compound; functional; remark; result
the reaction Cu(P(CH3)3)(Cp)* → Cu(cyclo[CCHCHCHCH])(P(CH3)3)* + H* on Al-terminated θ-CuAl2(001); RPBE//rev-vdW-DF2; -; "Ea from the adsorbed reactant 0.98 eV; TS energy vs. gas-phase reactant 0.52 eV"
the reaction SiBr2N(CH3)2* → N(CH3)2* + SiBr2* on Si-terminated NbSi2(10-12); rev-vdW-DF2; this method missed its lab check; Ea from the adsorbed reactant 0.53 eV
dissociation step *CH2C(O)CHCCHC → *CCHCCHCO + *CH2 on the (111) facet of Rh; optB88-vdW//rev-vdW-DF2; the same calculation in rev-vdW-DF2 missed its lab check; Ea from the adsorbed reactant 1.15 eV
dissociation step *SiH2OH → *SiH2 + *OH on the (111) facet of Mo; rev-vdW-DF2; this method missed its lab check; Ea from the adsorbed reactant 0.60 eV